According to DFT (PBEsol), GeO$_{4}$Te in No. 65 has an orientationally averaged effective hole mass (harmonic average) of 0.558 mₑ.

According to DFT (PBE), B2Nb2SO7 in Cm (-3% biaxial strain in the (010) plane, other dimensions held) has an orientationally averaged effective hole mass (harmonic average) of 1.279 mₑ, an energy relative to the unstrained structure of 28.28 meV per atom and a mean in-plane stress (negative in compression) of -15.42 GPa.

At the GFN1-xTB (tight binding) level, W3MoSe8 in P-6m2 shows an orientationally averaged effective hole mass (harmonic average) of 0.797 mₑ.

At the optB88-vdW level, In$_{2}$N$_{4}$ScY in No. 25 (under uniaxial strain of +1.6% in the [100] direction) shows an orientationally averaged effective hole mass (harmonic average) of 0.731 mₑ, an energy relative to the unstrained structure of 2.938 meV per atom and a uniaxial normal stress (compression negative) of 4.390 GPa.

At the DFT (PBEsol) level, As$_{2}$MgO$_{8}$Si in No. 38 (under uniaxial strain of -2% in the [010] direction) (remark: doubtful) shows an orientationally averaged effective hole mass (harmonic average) of 3.294 mₑ.

At the PBE+D3(BJ) level, ordered In$_{0.75}$Ga$_{0.25}$Se in No. 156 (under uniaxial strain of +1% in the [11$\bar{2}$0] direction) (remark: doubtful: the gap is so narrow that the bands may be inverted) shows an orientationally averaged effective hole mass (harmonic average) of 0.102 mₑ.

At the DFT (PBEsol) level, CsGaTe$_{2}$ in No. 15 shows an orientationally averaged effective hole mass (harmonic average) of 0.710 mₑ.

According to DFT (PBE), O$_{6}$PbSrZr$_{2}$ in No. 38 (remark: doubtful) has an orientationally averaged effective hole mass (harmonic average) of 1.716 mₑ.

According to DFT (PBE), MgHgZn2Te4 in P-4m2 (-2.25% uniaxial strain along [100]) has an orientationally averaged effective hole mass (harmonic average) of 0.167 mₑ, an energy relative to the unstrained structure of 2.466 meV per atom and a uniaxial normal stress (compression negative) of -1.091 GPa.

At the RPBE level, TiSiC2 in P3m1 (+1.5% biaxial strain in the (0001) plane) shows an orientationally averaged effective hole mass (harmonic average) of 0.334 mₑ.

At the DFT (PBE) level, ordered CdS$_{0.75}$Se$_{0.25}$ in No. 215 (under uniaxial strain of +2% in the [110] direction) shows an orientationally averaged effective hole mass (harmonic average) of 0.244 mₑ, an energy relative to the unstrained structure of 1.447 meV per atom and a uniaxial normal stress (compression negative) of 0.924 GPa.

According to DFT (PBE), AgCl$_{5}$K$_{4}$ in No. 71 (remark: doubtful) has an orientationally averaged effective hole mass (harmonic average) of 3.759 mₑ.

According to DFT (PBE), ordered Mg$_{0.6}$Zn$_{0.4}$O in No. 12 (under uniaxial strain of -1.5% in the [001] direction) (remark: doubtful) has an orientationally averaged effective hole mass (harmonic average) of 0.961 mₑ.

At the r2SCAN meta-GGA level, marcasite-type RuAs2 in Pnnm (+1.5% uniaxial strain along [010]) shows an orientationally averaged effective hole mass (harmonic average) of 0.285 mₑ, an energy relative to the unstrained structure of 4.171 meV per atom and a uniaxial normal stress (compression negative) of 5.231 GPa.

At the DFT-LDA level, CdGeNP in P3m1 (remark: doubtful: the gap is so narrow that the bands may be inverted) shows an orientationally averaged effective hole mass (harmonic average) of 0.118 mₑ.

According to r2SCAN+D3(BJ), tetragonal BiOBr in P4/nmm (-0.75% uniaxial strain along [100]) (remark: doubtful) has an orientationally averaged effective hole mass (harmonic average) of 1.000 mₑ.

According to DFT-LDA, a two-dimensional structure of SSe$_{5}$Sn$_{3}$ (in-plane strain: +1%, biaxial) has an orientationally averaged effective hole mass (harmonic average) of 0.389 mₑ.

At the rSCAN level, rhombohedral RbGeI3 in R3m (+1.5% biaxial strain in the (10-10) plane) (remark: doubtful: the k-mesh, or the interpolation on it, may be too coarse) shows an orientationally averaged effective hole mass (harmonic average) of 0.212 mₑ and an energy relative to the unstrained structure of -11.70 meV per atom.

At the rSCAN level, CdPb$_{3}$Se$_{4}$ in No. 12 shows an orientationally averaged effective hole mass (harmonic average) of 0.252 mₑ.

At the DFT (PBEsol) level, ordered Mg$_{0.5}$Zn$_{0.5}$GeO$_{3}$ in No. 146 shows an orientationally averaged effective hole mass (harmonic average) of 2.224 mₑ.

At the GLLB-SC level, AsCa$_{3}$O$_{8}$P in No. 160 (under uniaxial strain of +3% in the [11$\bar{2}$0] direction) (remark: doubtful) shows an orientationally averaged effective hole mass (harmonic average) of 2.843 mₑ.

At the DFT (PBEsol) level, In3AlO6 in R3 shows an orientationally averaged effective hole mass (harmonic average) of 2.451 mₑ.

According to r2SCAN+D3(BJ), S in P3221 (+0.75% biaxial strain in the (0001) plane) has an orientationally averaged effective hole mass (harmonic average) of 1.492 mₑ, an energy relative to the unstrained structure of 0.069 meV per atom and a mean in-plane stress (negative in compression) of 0.181 GPa.

In the lab, unstrained CdTe (F-43m) shows a hole mass of 0.72 m_e. At the DFT (PBE) level, wurtzite CdTe in No. 186 ((0001) biaxial strain, ε = -1%) shows an orientationally averaged effective hole mass (harmonic average) of 0.165 mₑ, an energy relative to the unstrained structure of 1.746 meV per atom and a mean in-plane stress (negative in compression) of -0.667 GPa.

According to DFT-LDA, AlInS$_{3}$ in No. 8 has an orientationally averaged effective hole mass (harmonic average) of 0.749 mₑ.

At the r2SCAN meta-GGA level, ordered Mg$_{0.75}$Cd$_{0.125}$Zn$_{0.125}$Se in No. 65 shows an orientationally averaged effective hole mass (harmonic average) of 0.438 mₑ.

According to SCAN, O$_{6}$SnSr$_{2}$Ti in No. 123 (remark: doubtful) has an orientationally averaged effective hole mass (harmonic average) of 1.119 mₑ.

According to DFT-LDA, O$_{6}$Pb$_{2}$SnTi in No. 107 has an orientationally averaged effective hole mass (harmonic average) of 0.589 mₑ.

At the r2SCAN meta-GGA level, O$_{6}$Si$_{2}$Zr in No. 21 (at 4.5 GPa) (remark: doubtful) shows an orientationally averaged effective hole mass (harmonic average) of 1.761 mₑ.

According to DFT (PBE), ZrGeO4 in P4/nbm (remark: doubtful) has an orientationally averaged effective hole mass (harmonic average) of 2.201 mₑ.

According to PBE+D3(BJ), BiNaO$_{2}$ in No. 99 (remark: doubtful) has an orientationally averaged effective hole mass (harmonic average) of 1.660 mₑ.

According to DFT (PBE), InLi7O4 in C2/m has an orientationally averaged effective hole mass (harmonic average) of 3.123 mₑ, a G$_{VRH}$ of 10.58 GPa, a Young's modulus (Voigt–Reuss–Hill average) of 29.18 GPa, a Poisson's ratio (Hill) of 0.379 and a polycrystalline longitudinal elastic wave velocity v$_{l}$ of 4.766 km/s.